Calculated properties

## KScNb2O6 (I-42m)
rSCAN results
electronic density of states near the Fermi level (within about 0.2 eV): 0.585 states/eV per atom

## Hf2TiTaN4 (P2/m), using the Hf2TiVN4 cell parameters
PBEsol results
electronic density of states near the Fermi level (within about 0.2 eV): 0.370 states/eV per atom

## ScB3N4 (Imm2), using the AlB3N4 cell parameters
rVV10 results
electronic density of states near the Fermi level (within about 0.2 eV): 0.172 states/eV per atom

## PdPt2 (P63/mmc)
PBE results
electronic density of states near the Fermi level (within about 0.2 eV): 1.776 states/eV per atom

## Pb3C2Ge (P3m1), uniaxially strained by +3% along [0001]
PW91 results
electronic density of states near the Fermi level (within about 0.2 eV): 0.281 states/eV per atom

## MgCd2CoO4 (P3m1)
PBE results
remark: not the ground state; doubtful
electronic density of states near the Fermi level (within about 0.2 eV): 0.161 states/eV per atom
spin polarisation in the vicinity of the Fermi level: -82.50 %

## anti-NiAs-type NbN
LDA results
electronic density of states near the Fermi level (within about 0.2 eV): 0.320 states/eV per atom
average Fermi velocity: 4.094 10⁵ m/s

## PtPd2NiSi4 (Pm), under biaxial strain of +1.5% in the (001) plane
PBE results
electronic density of states near the Fermi level (within about 0.2 eV): 0.275 states/eV per atom

## MoCrSi2 (P21)
PBE results
electronic density of states near the Fermi level (within about 0.2 eV): 0.666 states/eV per atom
spin polarisation in the vicinity of the Fermi level: 14.33 %

## SiSn (P-3m1)
r²SCAN+rVV10 results
electronic density of states near the Fermi level (within about 0.2 eV): 0.267 states/eV per atom
average Fermi velocity: 4.356 10⁵ m/s

## PtNiSi2 (Pmn21)
WC results
electronic density of states near the Fermi level (within about 0.2 eV): 0.279 states/eV per atom

## FeCoNi2 (Cmmm), on the lattice of FeCoPt2
PBE results
electronic density of states near the Fermi level (within about 0.2 eV): 1.021 states/eV per atom
average Fermi velocity: 2.727 10⁵ m/s
spin polarisation in the vicinity of the Fermi level: -66.42 %
maximum local spin moment: 2.989 μB
Drude ħω_p (rms average over x, y and z): 5.791 eV
direction-averaged ρλ: 9.146 10⁻¹⁶ Ω m²

## Na4RuPtSb4 (C2/m), +1.5% uniaxial strain along [010]
r²SCAN results
electronic density of states near the Fermi level (within about 0.2 eV): 0.345 states/eV per atom

## BaBiSe2Br (I4mm)
PBE results
electronic density of states near the Fermi level (within about 0.2 eV): 0.255 states/eV per atom

## Ti2Au3In3 (Amm2), pressurized to 4.5 GPa
PBEsol results
electronic density of states near the Fermi level (within about 0.2 eV): 0.635 states/eV per atom

## TiReFeCo (P4mm)
LDA results
electronic density of states near the Fermi level (within about 0.2 eV): 1.319 states/eV per atom
average Fermi velocity: 1.778 10⁵ m/s
spin polarisation in the vicinity of the Fermi level: -27.28 %
maximum local spin moment: 1.220 μB

## Sc3PbC (Pm-3m)
PBE results
electronic density of states near the Fermi level (within about 0.2 eV): 0.526 states/eV per atom
polycrystalline shear modulus in the Voigt-Reuss-Hill approximation: 76.41 GPa
Young's modulus E in the Hill approximation: 181.5 GPa
stiffness matrix element C11: 209.1 GPa
stiffness matrix element C12: 40.83 GPa
stiffness matrix element C44: 71.66 GPa

## FeAg (Cmmm)
PBEsol results
electronic density of states near the Fermi level (within about 0.2 eV): 0.845 states/eV per atom
average Fermi velocity: 3.785 10⁵ m/s
maximum local spin moment: 2.760 μB

## YP (Fm-3m)
LDA results
electronic density of states near the Fermi level (within about 0.2 eV): 0.116 states/eV per atom

## PbGeO2Te (I4mm), using the PbSnO2Te cell parameters
PBE results
electronic density of states near the Fermi level (within about 0.2 eV): 0.558 states/eV per atom

## WMo2N3 (P-6m2)
rSCAN results
electronic density of states near the Fermi level (within about 0.2 eV): 0.532 states/eV per atom

## WReO6 (P4/mmm), at 10 GPa
vdW-DF-cx results
electronic density of states near the Fermi level (within about 0.2 eV): 0.150 states/eV per atom

## Zr2PtCu (P4/mmm)
revPBE results
electronic density of states near the Fermi level (within about 0.2 eV): 0.905 states/eV per atom
average Fermi velocity: 3.727 10⁵ m/s

## NaAgHgO2 (I4mm)
PBEsol results
electronic density of states near the Fermi level (within about 0.2 eV): 0.119 states/eV per atom

## WHfS3Te (P3m1), pressurized to 0.5 GPa
r²SCAN+D3(BJ) results
electronic density of states near the Fermi level (within about 0.2 eV): 0.396 states/eV per atom

## Au4InP (F-43m), using the Au4InAs cell parameters
PBE results
remark: doubtful
electronic density of states near the Fermi level (within about 0.2 eV): 0.389 states/eV per atom

## K2TiMoO6 (P4/mmm), pressurized to 10 GPa
PBE results
electronic density of states near the Fermi level (within about 0.2 eV): 0.091 states/eV per atom

## vacancy-ordered double perovskite Rb2WCl6, under biaxial strain of -1% in the (111) plane
r²SCAN results
electronic density of states near the Fermi level (within about 0.2 eV): 1.161 states/eV per atom

## In3PSb2 (P3m1)
PBE results
remark: doubtful
electronic density of states near the Fermi level (within about 0.2 eV): 0.052 states/eV per atom

## MgLa2Ge2 (P4/mbm), on the lattice of MgY2Ge2
LAK results
electronic density of states near the Fermi level (within about 0.2 eV): 0.318 states/eV per atom

## TaNbN2 (Imm2), uniaxially strained by +1% along [001]
SCAN results
remark: doubtful
electronic density of states near the Fermi level (within about 0.2 eV): 0.045 states/eV per atom

## Cu6Ir3Pt (P-6m2), under biaxial strain of +2.4% in the (0001) plane
PBEsol results
electronic density of states near the Fermi level (within about 0.2 eV): 1.005 states/eV per atom
average in-plane stress (σxx + σyy)/2 (tensile > 0): 9.560 GPa